amorphous Si61B26Zr13 oxide was studied in r2SCAN+rVV10 (remark: a learned potential made the glass), where its density (d) equals 2.479 g/cc, its E equals 51.713 GPa, its mean coordination of the cations equals 3.856, its average bond length equals 1.635 angstrom and its formation energy E_f equals -2.928 eV atom⁻¹.
a-Mo54Fe40P6 was studied in r2SCAN meta-GGA (remark: a learned potential made the glass; some cells are partly ordered), where its mass per unit volume equals 9.02 g/cc.
Within r2SCAN+rVV10, non-crystalline SiO2-Y2O3-TiO2-Al2O3 (18 mol% TiO2, 11.4 mol% Y2O3 and 8.4 mol% Al2O3, balance SiO2) (remark: a learned potential made the glass) is found to have a density (d) of 3.201 g/cc, an E of 86.853 GPa, a mean coordination of the cations of 4.681, an average bond length of 1.879 angstrom and a formation energy E_f of -3.198 eV atom⁻¹.
non-crystalline Zn0.78Sn0.22O1.22 was studied in r2SCAN+rVV10 (remark: a learned potential made the glass), where its mass per unit volume equals 6.00 g/cc.
Within r2SCAN+rVV10, non-crystalline SiO2-Li2O-Al2O3 (19.5 mol% Li2O and 10.4 mol% Al2O3, balance SiO2) (remark: a learned potential made the glass) is found to have a mass per unit volume of 2.39 g/cc.
Within r2SCAN+rVV10, non-crystalline Ta2O5-TiO2-GeO2-Nb2O5 (29.8 mol% TiO2, 28.4 mol% GeO2 and 5 mol% Nb2O5, balance Ta2O5) (remark: a learned potential made the glass) is found to have a mass per unit volume of 5.89 g/cc.
Within r2SCAN+rVV10, amorphous In38Zn35Ga27 oxide (remark: a learned potential made the glass) is found to have a density (d) of 6.043 g/cc, an E of 99.148 GPa, a mean coordination of the cations of 4.795, an average bond length of 2.034 angstrom and a formation energy E_f of -1.770 eV atom⁻¹.
non-crystalline Hf0.65Mg0.27Sr0.08O1.51N0.1 was studied in r2SCAN+rVV10 (remark: a learned potential made the glass), where its mass per unit volume equals 7.71 g/cc.
Within r2SCAN+rVV10, non-crystalline ZnO-Ga2O3-SnO2-In2O3 (21.7 mol% SnO2, 13.3 mol% Ga2O3 and 7.2 mol% In2O3, balance ZnO) (remark: a learned potential made the glass) is found to have a density (d) of 5.889 g/cc, an E of 105.230 GPa, a mean coordination of the cations of 4.763, an average bond length of 2.009 angstrom and a formation energy E_f of -1.743 eV atom⁻¹.
amorphous Hf55La39Zr6 oxide was studied in r2SCAN+rVV10 (remark: a learned potential made the glass), where its density (d) equals 7.943 g/cc, its E equals 117.790 GPa, its mean coordination of the cations equals 6.637, its average bond length equals 2.276 angstrom and its formation energy E_f equals -3.763 eV atom⁻¹.
Within r2SCAN+rVV10, amorphous Hf42Nb18Ta10Te30 oxide (remark: a learned potential made the glass) is found to have a density (d) of 6.918 g/cc, an E of 79.826 GPa, a mean coordination of the cations of 5.545, an average bond length of 2.036 angstrom and a formation energy E_f of -2.722 eV atom⁻¹.
non-crystalline Al2O3-Y2O3-HfO2-TiO2 (29.3 mol% HfO2, 21.1 mol% Y2O3 and 8.1 mol% TiO2, balance Al2O3) was studied in r2SCAN+rVV10 (remark: a learned potential made the glass), where its density (d) equals 5.261 g/cc, its E equals 153.917 GPa, its mean coordination of the cations equals 5.568, its average bond length equals 2.043 angstrom and its formation energy E_f equals -3.519 eV atom⁻¹.
a-Mg70Zn27Ag3 was studied in r2SCAN meta-GGA (remark: a learned potential made the glass), where its mass per unit volume equals 3.16 g/cc.
non-crystalline Si0.82Al0.18O0.46N0.97 was studied in r2SCAN+rVV10 (remark: a learned potential made the glass), where its density (d) equals 2.944 g/cc, its E equals 202.027 GPa, its mean coordination of the cations equals 4.079, its average bond length equals 1.742 angstrom and its formation energy E_f equals -1.637 eV atom⁻¹.
amorphous As22Ge12Te66 was studied in r2SCAN+rVV10 (remark: a learned potential made the glass), where its density (d) equals 5.387 g/cc, its E equals 20.113 GPa, its CN_avg equals 2.527, its average bond length equals 2.670 angstrom and its formation energy E_f equals 0.089 eV atom⁻¹.
non-crystalline In2O3-Al2O3-SnO2-Ga2O3 (29.1 mol% SnO2, 24.8 mol% Al2O3 and 13.7 mol% Ga2O3, balance In2O3) was studied in r2SCAN+rVV10 (remark: a learned potential made the glass), where its mass per unit volume equals 5.72 g/cc.